Computed values

DFT-PBEsol gives F1 Mg3 N3 Ta1 (Pm3̄m, cubic) a shear modulus of 136 GPa and a Young's modulus of 331 GPa.
r2SCAN+D4 gives Ce₂CH₂ (P3̄m1, trigonal) a volume of 15.3 Å³/atom.
r2SCAN+rVV10 predicts that the (101) surface of BaZn2Sb2 (Pnma) has a surface energy of 0.65 J/m2.
Boltzmann equation in PET-OMat, on a structure that the potential relaxed and DFT didn't gives Ge1 Ni2 O4 (Pnma, orthorhombic) (temperature: 300) (remark: without scattering by spins) a lattice thermal conductivity along b at 300 K by the Boltzmann equation in a learned potential of 6.96 W/(m K) and a lattice thermal conductivity along c at 300 K by the Boltzmann equation in a learned potential of 9.08 W/(m K).